Formula  Case  Functional  Bond distance between Ta and F [Å]  Ta–O(oxo) bond distance [Å]  Bond length R(Ta–OH) [Å]
[TaOF(OH)4]²⁻ dianion in the aqueous phase  singlet octahedral complex  B3LYP-D4/C-PCM with no outer waters  2.114  1.802  2.045